DFT results

crystal	symmetry	case	functional	remark	result
4H-SiC	P6<sub>3</sub>mc	nearest-neighbor H<sub>i</sub>–Ti<sub>Si</sub> pair, 4H polytype, charge 0, spin 1/2, on the quasi-cubic site of Si, about Cs symmetry	r2SCAN on HSE06 geometries	this charge is never the stable one	summed spin population Σρ(C) 0.12 electrons; summed spin population Σρ(H) 0.06 electrons; summed spin population Σρ(Si) 0.12 electrons; summed spin population Σρ(Ti) 0.70 electrons
monoclinic HfO2	P21/c	C on O's site next to S on O's site, charge -1, spin 1/2, on the O site with 4 Hf at a mean 2.20 Å and the O site with 3 Hf at a mean 2.08 Å, about C1 symmetry	r2SCAN on HSE06 geometries	this charge is never the stable one	summed spin population Σρ(C) 0.49 electrons; summed spin population Σρ(Hf) 0.19 electrons; summed spin population Σρ(O) 0.10 electrons; summed spin population Σρ(S) 0.21 electrons
cubic C	Fd-3m	nearest-neighbor O<sub>C</sub>–Mg<sub>C</sub> pair, charge 0, spin 1, about Cs symmetry	PBEsol on HSE06 geometries	the ground state is unsure	summed spin population Σρ(C) 1.82 electrons; summed spin population Σρ(Mg) 0.07 electrons; summed spin population Σρ(O) 0.10 electrons
alpha-quartz SiO2	P3221	C on O's site next to interstitial Na, charge 0, spin 1/2, about C1 symmetry	r2SCAN on HSE06 geometries	-	summed spin population Σρ(C) 0.81 electrons; summed spin population Σρ(Na) 0.00 electrons; summed spin population Σρ(O) 0.15 electrons; summed spin population Σρ(Si) 0.04 electrons
monoclinic Ga<sub>2</sub>O<sub>3</sub>	-	nearest-neighbor Fe<sub>Ga</sub>–C<sub>O</sub> pair, charge +1, spin 2, on the Ga site with 6 O at a mean 2.00 Å and the O site with 3 Ga at a mean 1.87 Å, about Cs symmetry	HSE06 hybrid DFT	may be spin-contaminated	summed spin population Σρ(C) -0.41 electrons; summed spin population Σρ(Fe) 4.02 electrons; summed spin population Σρ(Ga) 0.01 electrons; summed spin population Σρ(O) 0.38 electrons
monoclinic ZrO<sub>2</sub>	P2<sub>1</sub>/c	nearest-neighbor N<sub>O</sub>–C<sub>O</sub> pair, charge 0, spin 1/2, on the O site with 4 Zr at a mean 2.21 Å and the O site with 3 Zr at a mean 2.09 Å, about C1 symmetry	r2SCAN on HSE06 geometries	this charge is never the stable one	summed spin population Σρ(C) 0.35 electrons; summed spin population Σρ(N) 0.34 electrons; summed spin population Σρ(O) 0.12 electrons; summed spin population Σρ(Zr) 0.18 electrons